Simulation summary

HSE03 run on MgCdCu3Si in P63mc, #186 (remark: doubtful: it includes the strain energy of another functional's geometry) finished: ΔE_mix vs. P63/mmc Mg2Cu3Si and P63/mmc Cd2Cu3Si = -11.03 meV atom⁻¹
TM run on ordered Mg0.5Cd1.5Cu3Si in P3m1, #156 (remark: doubtful: it includes the strain energy of another functional's geometry) finished: ΔE_mix vs. P63/mmc Mg2Cu3Si and P63/mmc Cd2Cu3Si = -5.895 meV atom⁻¹